First-principles data

| compound | space group | case | theory | DOS within ~0.4 eV of EF [states/eV per atom] |
|---|---|---|---|---|
| MgHf12Al3 | P4/mmm | neutral Hf interstitial, 32-atom cell | r2SCAN | 0.834 |